First-principles data

As₂Co₂La (space group I4/mmm) was studied in r²SCAN, where its density equals 7.82 g/cm³, its energy above the convex hull of competing phases equals 59 meV per atom, its E_coh equals 4.58 eV/atom and its total DOS at the Fermi energy equals 0.52 per eV per atom.
SiO2: α-quartz with 2 C, 1 O and 2 H added, structure 276b90 was studied in PBEsol, where its energy relative to the starting structure equals -0.03 eV.
Within r2SCAN+rVV10, CuTcO4 (space group I-4) is found to have a magnetic moment of 0.00 Bohr magnetons per atom.
Within PBEsol+DMFT at 600 K with a fixed double counting, paramagnetic, AsMnSc (space group P6̄2m) (double counting: fixed, kelvin: 600) is found to have a PM-state E_gap (DMFT) of 0.0 eV, a largest long-lived local moment of the paramagnet along a single axis from dynamical mean-field theory of 2.8 μ_B and a largest equal-time local moment along one axis in DMFT of 3.14 μ_B.
Within r²SCAN, GaSi₂Zr (space group Cmcm) is found to have a density of 5.00 g/cm³, an energy above the convex hull of competing phases of 93 meV per atom, an E_coh of 4.88 eV/atom and a total DOS at the Fermi energy of 0.34 per eV per atom.
Ir₂Sb₂ThZr (space group Pmn2₁) was studied in HSE, where its calculated E_g^dir equals 1.62 eV.
Within r2SCAN+rVV10, the (101̄) SSeZr surface (space group P2/m) is found to have a VBM depth below vacuum of 6.26 eV.
Within r²SCAN, BiPb₃Te₅ (space group P3m1) is found to have a mean atomic volume of 35.3 Å³/atom.
Within GGA-PBE, the (0001) As₂Cu₄Sr surface (space group R3̄m) is found to have a WF of 3.95 eV.
Within GGA-PBE, La2Pt2Cd (space group P4/mbm) is found to have a formation energy per atom of -0.99 eV/atom.
GaN: GaN with 2 C and 1 Si added, and 1 Ga and 1 N removed, in charge state +2, structure ade66b was studied in PBEsol, where its energy relative to the starting structure equals -0.51 eV.
AlLiO₂ (space group P3̄m1) was studied in HSE, where its calculated E_g^dir equals 8.15 eV.
the (001) CrN₃Th₂ surface (space group Immm) was studied in r²SCAN, where its surface energy σ equals 1.48 J/m^2.
Within r²SCAN, CuMgO₂ (space group C2/m) is found to have a mean atomic volume of 9.8 Å³/atom.
Within r2SCAN+rVV10, Au₃Te₄V (space group P4̄3m) is found to have a formation energy per atom of -0.14 eV/atom.
Cl₃HgNa (space group Pnma) was studied in HSE06+D3, where its formation energy per atom equals -1.28 eV/atom.